Computed values

MACE-MPA-0 (machine-learned potential) predicts that V2TaNbS8 in Immm (remark: doubtful: the cell and its end members may not have kept one structure) has an energy of mixing ΔE_mix (reference states: VNbS₄ and VTaS₄, both in space group Cmmm) of -1.335 meV/atom.